Simulation summary

Compound & System & Theory & Remark & Result \\
\hline
bare Mo(110) & C atom (bonded to 2 H and 2 C; one of 2 alike) of intact adsorbed BuOH, coverage 0.89 per nm² & PBEsol ΔSCF on r2SCAN+rVV10 geometries & not checked against measurements & core-level C 1s binding-energy shift (relative to C bonded to 2 H and 2 C in gaseous BuOH, 1.52 and 1.52 Å from its heavy neighbours, after adding the adsorbate-free surface's work function) -0.63 eV \\
SiO2 on 4H-SiC(0001) and (000-1) & C atom (bonded to 1 H at 1.12 Å and 3 Si at 1.91 to 1.96 Å; bonded to the added H; 0.5 Å into the 4H-SiC from the interface at the C face (000-1) of 4H-SiC) at interstitial H (charge +1; at the interface at the C face (000-1) of 4H-SiC) in a stack & HSE06 ΔSCF & atoms' shifts narrowly missed their lab check; one small model of the interface & change in the same atom's C 1s binding energy on introducing the defect 1.77 eV \\